First-principles data

Calculations on In$_3$Al$_3$P$_5$Sb in P3m1, trigonal with MS-B86bl yield a density of states within about 0.4 eV of the Fermi energy of 0.073 states/eV per atom. Calculations on Ta2TiSnS8 in P-1 with r2SCAN+D3(BJ) yield a density of states within about 0.4 eV of the Fermi energy of 0.410 states/eV per atom and a largest normal-mode wavenumber at the simulation cell's Brillouin-zone center of 355.1 cm⁻¹. With BLYP, we obtain for BaPdSi$_2$Ge in Fmm2, orthorhombic a density of states within about 0.4 eV of the Fermi energy of 0.376 states/eV per atom and a ΔE$_{mix}$ vs. I4mm BaPdSi$_3$ and I4mm BaPdGe$_3$ of 6.922 meV atom⁻¹. With r2SCAN, we obtain for MgTi$_2$O$_4$ in Cmcm, orthorhombic a density of states within about 0.4 eV of the Fermi energy of 0.424 states/eV per atom and a largest normal-mode wavenumber at the simulation cell's Brillouin-zone center of 639.0 cm⁻¹. Calculations on BaSrInGaAl$_2$ in Imm2, orthorhombic with HSE12 yield a density of states within about 0.4 eV of the Fermi energy of 0.199 states/eV per atom and a ΔE$_{mix}$ vs. P4mm BaSrGa$_2$Al$_2$ and P4mm BaSrIn$_2$Al$_2$ of 6.061 meV atom⁻¹. With HSE06, we obtain for InAl$_6$Sb$_3$As$_4$ in C2/m, monoclinic (at 4 GPa) a density of states within about 0.4 eV of the Fermi energy of 0.273 states/eV per atom. Calculations on Ti$_2$CuAg$_3$ in P$\bar{6}$m2, hexagonal with PBEsol yield a density of states within about 0.4 eV of the Fermi energy of 0.761 states/eV per atom, a Hill-averaged shear modulus G$_H$ of 46.57 GPa, an E$_{Hill}$ of 125.4 GPa, a largest normal-mode wavenumber at the simulation cell's Brillouin-zone center of 228.9 cm⁻¹, a ΔE$_{mix}$ vs. P6/mmm TiCu$_2$ and P6/mmm TiAg$_2$ of 33.01 meV atom⁻¹ and a Poisson's ratio (Voigt–Reuss–Hill average) of 0.346. With TM, we obtain for PdIn$_2$ in Fm$\bar{3}$m, cubic a density of states within about 0.4 eV of the Fermi energy of 0.396 states/eV per atom. Calculations on Fe$_6$Al$_3$VSi$_2$ in Cmmm, orthorhombic (-0.8% uniaxial strain along [001]) with r2SCAN yield a density of states within about 0.4 eV of the Fermi energy of 0.695 states/eV per atom, a strain energy of 0.776 meV atom⁻¹ and a stress along the uniaxial loading direction (positive for tension) of -2.735 GPa. Calculations on Sn$_3$SiCGe$_3$ in Amm2, orthorhombic with mBEEF yield a density of states within about 0.4 eV of the Fermi energy of 0.189 states/eV per atom. Calculations on WMoRuNi in P-1 with r2SCAN yield a density of states within about 0.4 eV of the Fermi energy of 0.596 states/eV per atom. With rVV10, we obtain for As in C2/m a density of states within about 0.4 eV of the Fermi energy of 0.129 states/eV per atom and a largest normal-mode wavenumber at the simulation cell's Brillouin-zone center of 247.5 cm⁻¹. With PBEsol, we obtain for WTiSi4 in P4/nmm a density of states within about 0.4 eV of the Fermi energy of 0.381 states/eV per atom, a Hill-averaged shear modulus G$_H$ of 124.5 GPa, an E$_{Hill}$ of 305.2 GPa, a second-order elastic constant C$_{11}$ of 262.9 GPa, a second-order elastic constant C$_{12}$ of 185.4 GPa and a second-order elastic constant C$_{13}$ of 98.81 GPa. Calculations on Ta6NiPt3 in Amm2 with OFR2 yield a density of states within about 0.4 eV of the Fermi energy of 0.789 states/eV per atom. With PBEsol, we obtain for Nb$_4$Pt in Fmmm, orthorhombic a density of states within about 0.4 eV of the Fermi energy of 0.996 states/eV per atom. With HSE06, we obtain for Mg$_6$IrRh$_2$Cu$_3$ in C2/m, monoclinic (at 6 GPa) a density of states within about 0.4 eV of the Fermi energy of 0.258 states/eV per atom.